When randomly placed Sb atoms on Al sites in RuAl (Pm-3m) (6.1 per 100 lattice sites, or 12% of the Al sites) is calculated with DFT-PBEsol, the density of states at the Fermi level is 0.73 states/(eV atom).